Simulation summary

Sc2Ge2Te5 (P-3m1), P(Te) (next to 3 Sc), 1 of 20 replaced by PET-OMat-S (machine-learned potential) (remark: doubtful: it includes the strain energy of another functional's geometry) -> substitutional energy 0.98 eV
W (Im-3m), Ni(W), 1 of 32 replaced by GGA-PBEsol (remark: doubtful) -> substitutional energy 1.14 eV